DFT results

We ran HISS on the (100) surface of Ga2O3 (Pbcn) (14.7 Å film) (remark: doubtful: it includes the strain energy of another functional's geometry) and found that its surface energy is 1.3 J/m2.

When the (11$\bar{2}$0) surface plane of Al$_2$Ga$_2$P$_3$As (P3m1, #156) (5.8 Å thick layer) is calculated with r2SCAN+D4, the surface energy is 1.0 J/m2.

When the (0 0 1) surface plane of Al$_8$Ru (I4/mmm, #139) (7.8 Å thick layer) is calculated with PET-OMat-S (machine-learned potential), the surface energy is 1.1 J/m2.

We ran PET-OMat-S (machine-learned potential) on the (1 0 0) surface plane of Si$_4$C$_3$Ge (Pmn2$_1$, #31) (8.0 Å thick layer) and found that its surface energy is 1.4 J/m2.

We ran MACE-MPA-0 (machine-learned potential) on the (0001) surface plane of C40 NbSi$_2$ (6.6 Å thick layer) and found that its surface energy is 1.9 J/m2.

When the (1 0 0) surface plane of FeSnMgF$_6$ (C2, #5) (7.9 Å thick layer) is calculated with PET-OMat-S (machine-learned potential), the surface energy is 0.4 J/m2.

When the (0001) surface plane of SnTe$_2$ (P$\bar{3}$m1, #164) (11.3 Å thick layer) is calculated with optPBE-vdW, the surface energy is 0.2 J/m2.

When the (3 1 1) surface plane of Rh$_3$Nb (Pm$\bar{3}$m, #221) (7.0 Å thick layer) is calculated with DFT-r2SCAN, the surface energy is 2.9 J/m2.

When the (100) surface of Pd5Ni2 (I4/mmm) (6.7 Å film) is calculated with DFT-PBEsol, the surface energy is 2.1 J/m2.

We ran DFT-HSE06 on the (1 1 0) surface plane of Pd$_5$RuGeSi$_2$ (Amm2, #38) (6.9 Å thick layer) (remark: doubtful: it includes the strain energy of another functional's geometry) and found that its surface energy is 1.5 J/m2.

We ran MACE-MPA-0 (machine-learned potential) on the (1 1 0) surface plane of NiIrScY (F$\bar{4}$3m, #216) (6.9 Å thick layer) and found that its surface energy is 1.2 J/m2.

When the (10$\bar{1}$0) surface plane of TaTi$_5$ (P$\bar{6}$2m, #189) (13.0 Å thick layer) is calculated with DFT-PBEsol, the surface energy is 2.0 J/m2.

We ran DFT-PBEsol on the (0001) surface plane of D019 SnTi$_3$ (P6$_3$/mmc, #194) (4.7 Å thick layer) and found that its surface energy is 1.7 J/m2.

When the (11$\bar{2}$0) surface plane of WNb$_2$CN$_2$ (P$\bar{6}$m2, #187) (4.4 Å thick layer) is calculated with DFT-HSE06 (remark: doubtful: it includes the strain energy of another functional's geometry), the surface energy is 3.2 J/m2.

We ran r2SCAN+rVV10 on the (1 1 0) surface plane of Pd$_3$V$_2$ (Cmcm, #63) (8.9 Å thick layer) (remark: doubtful: it includes the strain energy of another functional's geometry) and found that its surface energy is 2.6 J/m2.

We ran TM on the (0 0 1) surface plane of GaNb (I4$_1$/amd, #141) (4.9 Å thick layer) (remark: doubtful: it includes the strain energy of another functional's geometry) and found that its surface energy is 2.0 J/m2.